DFT results

We ran PBEsol on the band of the O-H stretch of OH bonded to Hf and Ti (one mode per cell) at the reacting site after the step Hf-O-H* + TiCl4 → Hf-O-TiCl3* + HCl (earlier: HfCl4 binds at O-H and loses Cl as HCl, then H2O replaces the grafted group's Cl with OH, releasing HCl (three times)) on hydroxylated α-cristobalite SiO2(101) (single silanols, 4.9 OH/nm²) (cell area 1.6 nm²) (remark: not checked against measurements; the product may have lower forms) and found that its surface-normal component of the infrared intensity per cell is 2.4 km/mol.

When the band of the rock of BH2 bonded to two Si (one mode per cell) at the reacting site after the step BH3(g) → BH2* + H* (at neighbouring atoms of two dimers in one row (bare Si and bare Si)) on Si(001)-2×1 with adsorbed H on all spectator sites (cell area 2.4 nm²) is calculated with PBEsol (remark: not checked against measurements; the product may have lower forms), the surface-normal component of the infrared intensity per cell is 0.0 km/mol.

When the band of the antisymmetric Ru-O stretch of O bonded to C and three Ru (mixed with the skeletal bend at Ru bonded to O and 9 Ru; 2 modes per cell) at the reacting site before the step OMe* → O* + CH3* (earlier: OMe is adsorbed alone) on clean (0001) surface of ruthenium (cell area 1.0 nm²) is calculated with r²SCAN+rVV10 (remark: not checked against measurements), the surface-normal component of the infrared intensity per cell is 0.0 km/mol.

We ran PBEsol on the band of the bend of OH bonded to Ga (mixed with the rock of CH3 bonded to Si; one mode per cell) at the reacting site after the step O-H* + SiMe3(NMe2) → O-SiMe3* + HNMe2 on amorphous InGaZnO4 with 6.9 OH per nm² (1.2 nm² cell) (remark: not checked against measurements; one small patch, and a learned potential made the glass; the product may have lower forms; rough, from few k-points) and found that its sum of the two in-plane components of the infrared intensity per cell is 84 km/mol.

When the band of the antisymmetric stretch of H bonded to Mo and Si (mixed with the symmetric stretch of H bonded to Mo and Si; 2 modes per cell) at the reacting site after the step SiH3(NiPr2) → SiH3* + NiPr2* on clean (110) surface of molybdenum (cell area 1.1 nm²) is calculated with r²SCAN+rVV10 (remark: not checked against measurements; the product may have lower forms), the surface-normal component of the infrared intensity per cell is 0.9 km/mol.

When the band of the bend of CH bonded to two C (the 9th highest in wavenumber of 9 such; one mode per cell) at the reacting site after the step O-H* + SiPh(OMe)3 → O-SiPh(OMe)2* + MeOH on hydroxylated α-Al2O3(0001) slab bearing 15.3 bridging OH per square nanometer of surface (cell area 1.4 nm²) is calculated with rev-vdW-DF2 (remark: not checked against measurements; the product may have lower forms), the surface-normal component of the infrared intensity per cell is 33 km/mol.

When the band of the Si-Cl stretch of Cl bonded to Si (4 modes per cell) on Si0.5Ge0.5(100)-(2×1), with one Cl on each dimer atom (1.2 nm² cell) is calculated with r²SCAN+rVV10 (remark: not checked against measurements; one random arrangement of the alloy), the surface-normal component of the infrared intensity per cell is 60 km/mol.

We ran rev-vdW-DF2 on the band of the Ge-Cl stretch of Cl bonded to Ge (2 modes per cell) at the reacting site after the step MoO2Cl* → MoO2* + Cl* (earlier: MoO2Cl2 dissociates at its bond to Cl) on unpassivated Ge(100) reconstructed into asymmetric dimers with p(2×2) periodicity (cell area 1.3 nm²) (remark: not checked against measurements; the product may have lower forms) and found that its surface-normal component of the infrared intensity per cell is 21 km/mol.